DFT results

Q: What does scalar-relativistic Hartree-Fock give for a neutral K atom interacting with a neutral As atom in vacuum (ΔE = E_pair − ΣE_atom, lowest electronic state identified) (remark: not checked against measurements)?
A: The interaction energy ΔE_int at 1.8 Å is 7.462 eV, the interaction energy ΔE_int at 2 Å is 4.646 eV, the interaction energy ΔE_int at 2.2 Å is 2.513 eV, the interaction energy ΔE_int at 2.4 Å is 1.177 eV and the interaction energy ΔE_int at 2.6 Å is 0.483 eV.

Task: estimate the RPBE//r²SCAN+rVV10 result for the reaction SnH2* → Sn* + H2(g) (elimination from an adsorbed fragment; the group's H leaves with one of its own H atoms) bridging neighbouring atoms of two dimers in one row (Ge and Ge) on Ge-terminated Si(001)-(2×1), clean apart from the reaction site, with Ge as the top atomic layer (2.36 nm² surface cell) (remark: not checked against measurements; the surface rearranged as it relaxed).
Answer: desorption energy of the volatile product -0.02 eV

Task: estimate the r²SCAN+rVV10 result for an inhibitor layer of pinacolborane (bound by HBpin → BC6H12O2* + ½ H2) on bare ruthenium(0001) (0.6 molecules per nm² in a 1.57 nm² surface cell).
Answer: E_vac − EF 4.18 eV

Task: estimate the DFT (r2SCAN) result for carbon at the Σ3 (111)[1-10] symmetric tilt grain boundary in fcc rhodium (most stable interstitial site, solute coverage of 1 atom per 0.75 nm²) (remark: this method missed its lab check).
Answer: segregation energy relative to an interstitial site in bulk Rh (negative = favorable segregation) 0.00 eV

Task: estimate the r²SCAN on r²SCAN+rVV10 geometries result for an O atom (bonded to C, and to Zr of the surface; accepting an H bond from O) of intact adsorbed HCOOH on hydroxylated monoclinic ZrO2(-111), with 4.5 bridging OH per nm² (coverage 0.75 per nm²) (remark: at best metastable, as a reacted form is lower; a bond of the surface opens).
Answer: ground-state Bader charge of O -1.24 e, final-state Bader charge of O, including the core-hole charge -0.72 e and ΔN_Bader of the adsorbate (core-hole state minus ground state, overestimates charge transfer) 0.35

Task: estimate the RPBE ΔSCF on r²SCAN+rVV10 geometries result for a C atom (bonded to 3 H and C) of gaseous ethanethiol (EtSH) (isolated gas-phase molecule).
Answer: C 1s BE (vs. E_vac, one-point calibration to experiment) 290.85 eV and EB(C 1s) − EB(C 1s of C bonded to 4 H in gas-phase CH₄) 0.01 eV

Task: estimate the dielectric-dependent range-separated hybrid r²SCAN result for an adatom of Cu on free-standing monolayer 1T-HfS2 (remark: a shallow level, mostly set by the cell's size; depends on the cell's size; such values missed their lab check).
Answer: (0/+1) thermodynamic transition level above the valence band edge 2.34 eV, donor ionization energy (0/+1) 0.71 eV and (+1/0) charge transition level relative to the vacuum level -5.15 eV

Task: estimate the r²SCAN+rVV10 result for Nb on Mo's site beside an adatom of H in free-standing monolayer 2H-MoTe2 (remark: the same atoms are lower as another defect; not checked against measurements).
Answer: E_bind for neutral defects (positive if bound) 1.14 eV

Task: estimate the ωB97X-D3(BJ) result for gaseous S2 (name: disulfur).
Answer: vibrational zero-point energy 0.048 eV and vibrational wavenumber in the harmonic approximation 782 cm^-1

Task: estimate the B3LYP-D4/C-PCM result for the aqueous cleavage of the Si-C bond of Si(CH2SiH3)(OH)2-CH2SiH3 (a cluster model of SiC or SiCO) by HF (3 further explicit waters, etchant at 1 mol/L, dissociative path) (remark: this method missed its lab check).
Answer: Gibbs free energy at 25 °C of the upper point relative to the lower point (points taken from the ωB97M-V barrier) 151.5 kJ/mol

Task: estimate the ωB97M-V//ωB97X-D3(BJ) result for the gas-phase dissociation Ge(OMe)3 → Ge(OMe)2 + OCH3 (remark: not checked against measurements).
Answer: 0 K bond dissociation energy 1.39 eV

Task: estimate the transition-state theory on ωB97M-V//r²SCAN+rVV10 with a CCSD(T) cluster correction result for the reaction Cl* + H* → HCl(g) (recombinative desorption) at the two atoms of one dimer (Si-Cl and C-H) on otherwise H-saturated Si(001)(2×1) (2.36 nm² surface cell) (remark: r2SCAN+rVV10 missed its lab check on barriers; a lower path may exist; the products lie above the transition state).
Answer: log10 k (k in s⁻¹) at 400 °C -8.5, log10 k (k in s⁻¹) at 600 °C -3.3, log10 k (k in s⁻¹) at 800 °C 0.0 and log10 k (k in s⁻¹) at 1000 °C 2.2

Task: estimate the r²SCAN+rVV10 result for the reaction O-[C4H12NSi]* + MoO2Cl2 → O-MoOCl2(O[C4H12NSi])* at a full inhibitor layer of (dimethylamino)trimethylsilane (bound by SiMe3(NMe2) → SiC4H12N* + CH3*; 0.9 per nm²) on bare noncrystalline Al₂O₃ (1.11 nm² supercell) (remark: not checked against measurements; an unconfirmed saddle; one patch of a glass that a learned potential made).
Answer: ETS − E(separated reactants) 0.95 eV and transition-state energy relative to the adsorbed state 2.72 eV

Q: What does HSE06-D3(BJ)//r²SCAN+rVV10 give for the reaction (O)2TiCl2* + H2O → (O)2TiCl(OH)* + HCl (co-reactant's ligand exchange; following O-H* + TiCl4 → O-TiCl3* + HCl and then O-H* + O-TiCl3* → (O)2TiCl2* + HCl; the grafted Ti is bonded to two O of the surface) on OH-terminated anatase TiO₂(001) with 4.7 terminal OH groups per nm² (1.28 nm² surface cell) (remark: not checked against measurements)?
A: The ΔE_ads before reaction (negative if bound) is -0.66 eV, the reaction energy from separated reactants to separated products is 0.26 eV, the ΔE_rxn from the separated reactants to the adsorbed products, prior to desorption is -0.16 eV and the desorption energy of the volatile product is 0.42 eV.

Task: estimate the r²SCAN-D4//PBE0-D3(BJ) result for the gas-phase reaction Fe(dmap)3 + H2O → Fe(OH)(dmap)2 + Hdmap (dmap: 1-dimethylamino-2-propoxo) (remark: not checked against measurements; the saddle lies below the separated products; the reactants first form a complex; the barrier from the reactants' complex may be much higher).
Answer: single-step enthalpy barrier at 298 K from separated reactants -13.0 kJ/mol

Task: estimate the DFT (r2SCAN) result for interstitial O in amorphous In-Ga-O with an In/Ga atomic ratio of 2/1 (peroxide dumbbell when relaxed at charge 0, O–Ga 2.07 Å and O–In 2.31/2.55 Å at one end, O–In 2.14/2.19 Å at the other, εF at CBM, vs. ½O₂) (remark: a learned potential made the glass; not checked against measurements, and a related check on crystals missed; one site in one model).
Answer: energy of formation for charge state 0 0.79 eV and energy of formation for charge state -2 -0.30 eV